DFT results

r²SCAN gives a neutral native Cs interstitial in CsB3H3 in Fm-3m, #225 (28-atom simulation cell, with respect to the elemental phases) an E_form of 4.1 eV. r2SCAN+D3(BJ)-ATM predicts that a sheet of zirconium(IV) sulfide in R-3m, #166 (4L) has an electron effective mass m* of 0.50 m_e. HSE gives beta-UCdO4(010) (thickness t = 14.1 Å) an average nearest-neighbour interatomic distance of 2.061 angstrom, a film thickness (nucleus to nucleus) of 13.14 angstrom and a shortest interatomic distance d_min of 1.908 angstrom. HSE predicts that the barium scandium tin oxide Ba3ScSn2O9 in P-3m1, #164 has a D(E) averaged from about 0.4 eV below to about 0.4 eV above EF of 0.527 states/eV per atom. HSE gives alpha-lithia(110) (thickness t = 11.3 Å) a surface energy σ of 1.0 J/m^2. PBEsol+DMFT predicts that LaCr6S8 in R-3 has a largest persistent d-electron local moment in the paramagnet of 0.229 μ_B and a largest instantaneous d-shell magnetic moment of 1.928 μ_B. r²SCAN predicts that a Fe-for-Ru substitution in intermetallic YRuGa5 in P4/mmm, #123 (site fraction 1/4) has a D(E) averaged from about 0.4 eV below to about 0.4 eV above EF of 0.347 states/eV per atom. r²SCAN predicts that neutral Sc on the Zr site in intermetallic ScZr4 in C2/m, #12 (30-atom simulation cell) has a mean outward displacement of first-shell atoms from the defect site of 0.023 angstrom and a maximum atomic displacement in the host lattice of 0.043 angstrom. HSE gives a neutral Al-on-Sn antisite in La9AlSn2 in P4/mmm (24-atom cell) a D(E) averaged from about 0.4 eV below to about 0.4 eV above EF of 0.971 states/eV per atom. PET-OMat-S (machine-learned potential) gives RuRhNiAl3 in P4mm an enthalpy of formation of -0.8 eV per atom. HISS gives a Se-for-S substitution in a sheet of indium bismuth sulfide InBiS (site fraction 1/12) an E_vac − E_VBM of 5.3 eV. MS0 gives neutral Mg on the Ni site in intermetallic SrMg11Ni in C2/m, #12 (52-atom simulation cell) a D(E) averaged from about 0.4 eV below to about 0.4 eV above EF of 0.506 states/eV per atom. r2SCAN+D4 gives Ag2In2S3Se in C2, #5 a calculated largest eigenvalue gap in the neighborhood of the Fermi level of 0.740 eV and a calculated HOMO-LUMO gap of 0.740 eV. MS0 gives the strontium tin oxide SrSnO2 in Pmmn, #59 an enthalpy of formation of -2.1 eV per atom. r²SCAN predicts that intermetallic Sc4FeZn3(110) in P4/mmm, #123 (thickness t = 6.8 Å) has a calculated band gap of 0.0 eV. HSE gives I substituting for Br (site 2 of 3) in a sheet of AuAlClBr3 (1 in 18) (remark: doubtful) an E_vac − E_VBM of 7.5 eV.